Computed values

- amorphous In-Zn oxide (In:Zn = 1:5), Zn atom (bonded to 4 O; 3.21 Å from the defect) at interstitial H (charge -1; as a hydroxyl; nearest metals Zn at 2.5 Å, Zn at 2.5 Å, Zn at 2.6 Å, Zn at 2.7 Å and In at 2.9 Å): DFT (r2SCAN) (remark: not checked against measurements; a learned potential made the glass; it may ionize in a larger cell; metals trap two of the electrons, and in HSE06 such forms are almost never as stable as charge +1; includes a lasting rearrangement of the glass; without the cell's charged background, about 0.2 eV higher per unit of positive charge; with the core hole its sign may differ) Zn 1s binding energy shift in the initial-state approximation, relative to the Zn mean in the pristine film -0.14 eV, initial-state Zn 1s core-level binding energy shift relative to the same atom in the defect-free structure -0.04 eV
- amorphous Ga-Zn oxide (Ga:Zn = 1:5), Zn atom (neighbours O at 1.91, 1.93, 2.01 and 2.01 Å; nearest metal Zn at 2.77 Å; 2.27 Å from the defect) at interstitial H (charge +1; as a hydroxyl; nearest metals Zn at 2.3 Å, Zn at 2.5 Å, Zn at 2.5 Å, Zn at 2.6 Å and Zn at 2.7 Å): DFT (r2SCAN) (remark: not checked against measurements; a learned potential made the glass; without the cell's charged background, about 0.2 eV higher per unit of positive charge; with the core hole its sign may differ) Zn 1s binding energy shift in the initial-state approximation, relative to the Zn mean in the pristine film -0.12 eV, initial-state Zn 1s core-level binding energy shift relative to the same atom in the defect-free structure 0.49 eV
- a-InGaZnO (In:Ga:Zn = 2:1:3), Zn atom (neighbours O at 1.93, 1.96, 2.05 and 2.08 Å; nearest metal Zn at 2.94 Å), quenched, defect-free, sample ID 7: DFT (r2SCAN) (remark: not checked against measurements; a learned potential made the glass) Zn 1s binding energy shift in the initial-state approximation, relative to the Zn mean in the pristine film 0.00 eV
- amorphous In-Ga-Zn oxide (In:Ga:Zn = 1:1:2), Zn atom (bonded to 4 O; 3.31 Å from the defect) at an O vacancy with one H 3.4 Å away (charge -1; as H on metal; the missing O was bonded to 1 Ga and 3 Zn; the metals nearest to the vacant site are Zn at 1.5 Å, Ga at 1.6 Å, Zn at 2.8 Å, Zn at 3.3 Å and Zn at 3.4 Å): DFT (r2SCAN) (remark: not checked against measurements; a learned potential made the glass; metals trap two of the electrons, and in HSE06 such forms are almost never as stable as charge +1; without the cell's charged background, about 0.2 eV higher per unit of positive charge; with the core hole its sign may differ) Zn 1s binding energy shift in the initial-state approximation, relative to the Zn mean in the pristine film 0.05 eV, initial-state Zn 1s core-level binding energy shift relative to the same atom in the defect-free structure 0.09 eV
- a-Ga-Zn-O (cation ratio Ga:Zn = 2:1), Zn atom (bonded to 4 O; 3.70 Å from the defect) at interstitial H (charge +1; as a hydroxyl; nearest metals Zn at 2.4 Å, Ga at 2.4 Å, Ga at 2.6 Å, Zn at 2.6 Å and Ga at 2.8 Å): DFT (r2SCAN) (remark: not checked against measurements; a learned potential made the glass; includes a lasting rearrangement of the glass; without the cell's charged background, about 0.2 eV higher per unit of positive charge; with the core hole its sign may differ) Zn 1s binding energy shift in the initial-state approximation, relative to the Zn mean in the pristine film 0.06 eV, initial-state Zn 1s core-level binding energy shift relative to the same atom in the defect-free structure -0.09 eV